{"compound": "3C-SiC", "space_group": "F-43m", "system": "C on Si's site next to interstitial H, 3C polytype, charge 0, spin 1/2, about C3v symmetry, nucleus: C with 1 H at 1.09 Å and 3 Si at 1.85 Å, 2.74 Å from the atom with the most spin", "method": "PBEsol on HSE06 geometries", "isotropic ¹³C hyperfine coupling constant [MHz]": 39.2, "¹³C anisotropic hyperfine parameter b (A∥ = a + 2b) [MHz]": 2.51, "spin density integrated over the atom's Voronoi cell [electrons]": 0.023}
{"compound": "diamond (carbon)", "system": "Cr_C, charge -1, spin 1/2, about D2d symmetry, nucleus: C with 4 C at 1.54 to 1.56 Å, 2.95 Å from the atom with the most spin, mean of 8 alike", "method": "r²SCAN on HSE06 geometries", "remark": "in a test radical the isotropic part was over 25% off the all-electron value", "isotropic ¹³C hyperfine coupling constant [MHz]": -2.52, "¹³C anisotropic hyperfine parameter b (A∥ = a + 2b) [MHz]": 0.79}